Formula, Symmetry, Theory, Electron effective mass [mₑ]
Cr2LiO6Ti, "P1, no. 1", r2SCAN+U, 8.40
Na2UMoO6, P21/c, r2SCAN+U, 2.10
Ag2CdSe4Si, "I-42m, no. 121", r2SCAN+rVV10, 0.13
Cl6Cs2Os, "I4/mmm, no. 139", r2SCAN+rVV10, 29.00